{"compound": "ordered In0.25Al0.75As", "space_group": "P-43m", "system": "calcium-on-aluminum substitution, ordered phase of the alloy", "method": "DFT-HSE06", "remark": "not converged with the cell's size; not checked against measurements", "PL band width W(300 K) for electron capture by the 0 state [eV]": 0.29}
{"compound": "ordered ZnSe0.25S0.75", "space_group": "P-43m", "system": "interstitial oxygen, ordered phase of the alloy", "method": "DD-RSH-CAM", "remark": "a lower state may be missing; this method missed its lab check on levels", "PL band width W(300 K) for electron capture by the +1 state [eV]": 0.56}
{"compound": "luzonite Ga0.75Al0.25As", "space_group": "P-43m", "system": "platinum-on-gallium substitution, ordered phase of the alloy", "method": "DD-RSH-CAM", "PL band width W(300 K) for electron capture by the 0 state [eV]": 0.24}